manganese bismuth (MnBi) in P6₃/mmc, hexagonal by GGA-PBEsol -> e-ph-limited resistivity at 300 K, minimised over current direction 36.19 μΩ-cm, mean current spin polarization ⟨P⟩ (e-ph scattering only) 54 %, magnitude of the mean phonon-limited current spin polarization 54 %, highest spin polarisation of the phonon-limited conductivity along any direction 56 %
Ni₂Fe in I4/mmm, tetragonal by GGA-PBEsol -> e-ph-limited resistivity at 300 K, minimised over current direction 2.47 μΩ-cm, mean current spin polarization ⟨P⟩ (e-ph scattering only) 81 %, magnitude of the mean phonon-limited current spin polarization 81 %, highest spin polarisation of the phonon-limited conductivity along any direction 91 %
Mg₄O in R-3m, rhombohedral, spin-orbit: if heavy by r²SCAN -> e-ph-limited resistivity at 300 K, minimised over current direction 5.31 μΩ-cm, maximum-to-minimum directional resistivity ratio 4.97, phonon contribution to the resistivity at 77 K from Ziman's formula with the r2SCAN functional and any spin-orbit coupling (SOC) correction 0.71 μΩ-cm, (1/ρ)(dρ/dT) of the phonon-limited resistivity at 300 K in r2SCAN with any SOC correction 0.400 % per K, Drude relaxation time at 300 K (r2SCAN, with any spin-orbit correction) 20.5 fs, Drude plasma energy at the r2SCAN level, with any correction for the spin-orbit interaction 5.75 eV
LaCa₂N₂ in P-3m1, trigonal, spin-orbit: if heavy by r²SCAN -> e-ph-limited resistivity at 300 K, minimised over current direction 11.83 μΩ-cm, maximum-to-minimum directional resistivity ratio 49.64, phonon contribution to the resistivity at 77 K from Ziman's formula with the r2SCAN functional and any spin-orbit coupling (SOC) correction 1.60 μΩ-cm, (1/ρ)(dρ/dT) of the phonon-limited resistivity at 300 K in r2SCAN with any SOC correction 0.402 % per K, Drude relaxation time at 300 K (r2SCAN, with any spin-orbit correction) 55.0 fs, Drude plasma energy at the r2SCAN level, with any correction for the spin-orbit interaction 2.25 eV
inverse Heusler CoFe₂Si in F-43m, cubic by GGA-PBEsol -> e-ph-limited resistivity at 300 K, minimised over current direction 10.27 μΩ-cm, mean current spin polarization ⟨P⟩ (e-ph scattering only) 38 %, magnitude of the mean phonon-limited current spin polarization 38 %, highest spin polarisation of the phonon-limited conductivity along any direction 38 %
MgMnPd in P4/nmm by GGA-PBEsol -> e-ph-limited resistivity at 300 K, minimised over current direction 10.23 μΩ-cm, magnitude of the mean phonon-limited current spin polarization 0.00 %, highest spin polarisation of the phonon-limited conductivity along any direction 0.00 %
PdZn3 in I4/mmm, spin-orbit: if heavy by r²SCAN -> e-ph-limited resistivity at 300 K, minimised over current direction 7.55 μΩ-cm, maximum-to-minimum directional resistivity ratio 1.67, phonon contribution to the resistivity at 77 K from Ziman's formula with the r2SCAN functional and any spin-orbit coupling (SOC) correction 1.75 μΩ-cm, (1/ρ)(dρ/dT) of the phonon-limited resistivity at 300 K in r2SCAN with any SOC correction 0.347 % per K, Drude relaxation time at 300 K (r2SCAN, with any spin-orbit correction) 10.8 fs, Drude plasma energy at the r2SCAN level, with any correction for the spin-orbit interaction 7.19 eV
Sc₃Ca₄N₅ in P-3m1, trigonal by r²SCAN -> e-ph-limited resistivity at 300 K, minimised over current direction 3.86 μΩ-cm
Nd₂SbO in P4/nmm, tetragonal by r²SCAN -> e-ph-limited resistivity at 300 K, minimised over current direction 31.39 μΩ-cm
ZnSc₂B₆ in Pbam, orthorhombic by GGA-PBEsol -> e-ph-limited resistivity at 300 K, minimised over current direction 8.33 μΩ-cm, maximum-to-minimum directional resistivity ratio 4.96, phonon-limited electrical resistivity at 77 K from the Ziman formula 0.74 μΩ-cm, phonon-limited TCR at 300 K 0.540 % per K, τ_Drude(300 K) 22.0 fs, plasma frequency (PBEsol) 3.58 eV
In₂Mg₃B₂ in R-3m, rhombohedral, spin-orbit: if heavy by r²SCAN -> e-ph-limited resistivity at 300 K, minimised over current direction 8.80 μΩ-cm, maximum-to-minimum directional resistivity ratio 2.53, phonon contribution to the resistivity at 77 K from Ziman's formula with the r2SCAN functional and any spin-orbit coupling (SOC) correction 1.97 μΩ-cm, (1/ρ)(dρ/dT) of the phonon-limited resistivity at 300 K in r2SCAN with any SOC correction 0.377 % per K, Drude relaxation time at 300 K (r2SCAN, with any spin-orbit correction) 9.4 fs, Drude plasma energy at the r2SCAN level, with any correction for the spin-orbit interaction 6.88 eV
Co₂LuSi₂ in I4/mmm, tetragonal by r²SCAN -> e-ph-limited resistivity at 300 K, minimised over current direction 7.77 μΩ-cm, maximum-to-minimum directional resistivity ratio 2.06, phonon-limited resistivity at 77 K from the Ziman formula (r2SCAN) 1.42 μΩ-cm, r2SCAN phonon-limited TCR at 300 K 0.398 % per K, Drude relaxation time at 300 K (r2SCAN) 23.7 fs, unscreened plasma frequency ω_p from the r²SCAN functional 4.18 eV